Computed values

| formula | system | theory | remark | result |
|---|---|---|---|---|
| a-SiO2 (4.1 Si-CH3/nm²) | surface Si atom (bonded to 4 O; 2.2 Å below the adsorbate-free surface's top heavy atom) beside reacted hexafluorobutadiene (split into C5H3F5 (with CH3 from the slab, with no bond to the surface) and F (on Si)), adsorbed at a surface density of 0.69 × 10¹⁴ per cm² | r2SCAN ΔSCF on r2SCAN+rVV10 geometries | its lab check passed, but had no case like this; one small patch, and a learned potential made the glass; other products may be lower | Si 2p3/2 XPS peak position on a binding-energy scale zeroed at the adsorbate-free surface's vacuum level and calibrated with one measured line 108.20 eV; Si 2p3/2 core-level shift with respect to the substrate line 0.11 eV; initial-state part of BE(Si 2p3/2) − BE(substrate Si 2p3/2) 0.00 eV; final-state relaxation term in BE(Si 2p3/2) − BE(substrate Si 2p3/2) 0.11 eV |
| clean (100) surface of silicon with p(2×2) ordering of buckled dimers | surface Si atom (bonded to 3 Si, and to O of the adsorbate; 0.3 Å below the adsorbate-free surface's top heavy atom) beside reacted MoOCl4 (split into Cl2MoO (on Si) and 2 × Cl (on Si)), adsorbed at a surface density of 0.85 × 10¹⁴ per cm² | PBEsol ΔSCF on r2SCAN+rVV10 geometries | its lab check passed, but had no case like this; other products may be lower | Si 2p3/2 XPS peak position on a binding-energy scale zeroed at the adsorbate-free surface's vacuum level and calibrated with one measured line 105.48 eV; Si 2p3/2 core-level shift with respect to the substrate line 1.14 eV |